First-principles data

- ordered LaGaTeSe0.5S0.5 (#6): GGA-PBEsol hole mass (harmonic mean over directions) 0.308 m_e, shear modulus (Hill average) 32.64 GPa, Young's modulus (Hill average) 82.23 GPa, highest zone-centre vibration of the computed cell 209.1 cm⁻¹, energy of mixing from LaGaTeSe and LaGaTeS in the Pm structure 1.372 meV/atom, Poisson's ratio (Hill average) 0.260
- Ir2P3N (#4): TPSS hole mass (harmonic mean over directions) 0.305 m_e
- RuFe5Ti3Si2Ge (#8): BEEF-vdW (remark: doubtful: the gap is so narrow that the bands may be inverted) hole mass (harmonic mean over directions) 0.313 m_e
- Zn2HgSSe2 (#8): r²SCAN hole mass (harmonic mean over directions) 0.247 m_e
- MgTl2SiTe4 (I-42m): MVS hole mass (harmonic mean over directions) 0.483 m_e
- ScRuIn (I4mm): r²SCAN (remark: doubtful: the gap is so narrow that the bands may be inverted) hole mass (harmonic mean over directions) 0.368 m_e
- LaH2I (P-3m1), sheet, 1 layer: MS-PBEl hole mass (harmonic mean over directions) 3.148 m_e
- HfPt2S3Se3 (Cm), sheet, 1 layer: rVV10 hole mass (harmonic mean over directions) 0.241 m_e
- Ge8Se2TeS5 (Cm): HLE16 hole mass (harmonic mean over directions) 0.243 m_e, median energy of the optical transitions 2.388 eV
- Na3H2I (Immm): LDA hole mass (harmonic mean over directions) 1.216 m_e
- Ca2PbBr6 (C2/m): r²SCAN+rVV10+SOC (remark: doubtful) hole mass (harmonic mean over directions) 1.746 m_e
- GaAl2PSb2 (Imm2): MS-PBEl hole mass (harmonic mean over directions) 0.188 m_e
- Nb2Sr3O8 (#166): r²SCAN hole mass (harmonic mean over directions) 2.236 m_e, median energy of the optical transitions 8.894 eV
- Al5P2As3 (C2): r²SCAN hole mass (harmonic mean over directions) 0.309 m_e
- Cd2Mg5ZnTe8 (Amm2): HSE hole mass (harmonic mean over directions) 0.353 m_e, energy of mixing from CdZn3Te4 and CdMg3Te4 in the Pmm2 structure 4.142 meV/atom
- ordered ZnGeP1.5As0.5 (#5): HSE12 hole mass (harmonic mean over directions) 0.238 m_e